DFT results

Ru(CH3)Cp(CO)2 adsorbed on Ru(0001) precovered with 7.5 CO per nm² (1.59 nm² cell) was studied in r²SCAN+rVV10//rev-vdW-DF2 (remark: the same calculation in rev-vdW-DF2 missed its lab check on clean surfaces; it may split as it lands), where its change in adsorbate binding energy from the clean surface (positive = weakened, negative = strengthened) equals 0.36 eV.
CHOH(ads) on Ir(111) (1.9 CH3C5H4/nm² preadsorbed) (1.61 nm² cell) was studied in rev-vdW-DF2 (remark: this method missed its lab check on clean surfaces; the clean surface's cell may differ in width), where its change in adsorbate binding energy from the clean surface (positive = weakened, negative = strengthened) equals 0.17 eV.
Within rev-vdW-DF2, Mo(CH2CHCHCH2)3 adsorbed on CO-precovered Mo(110) with 9.1 CO per nm² (1.75 nm² cell) (remark: this method missed its lab check on clean surfaces; the program warned about an electronic state; includes a transfer of charge that depends on the cell, and is probably overstated; an adsorbed state may be short-lived; it binds differently on the clean surface) is found to have a change in adsorbate binding energy from the clean surface (positive = weakened, negative = strengthened) of 5.58 eV.
Within r²SCAN+rVV10//rev-vdW-DF2, CH3CH2O* on Rh(111) at an EtCp precoverage of 1.9 nm⁻² (1.57 nm² cell) (remark: the same calculation in rev-vdW-DF2 missed its lab check on clean surfaces; the slab's lower magnetic state isn't used; the clean surface's cell may differ in width) is found to have a change in adsorbate binding energy from the clean surface (positive = weakened, negative = strengthened) of 0.32 eV.